[PET-OMAD-S (machine-learned potential)] Ag₂Lu [I4/mmm]: mean atomic volume = 20 Å3/atom
[HSE06@PBE] Au₂S [Pn-3m], -1% isotropic strain within the (001) plane: calculated band gap = 2.6 eV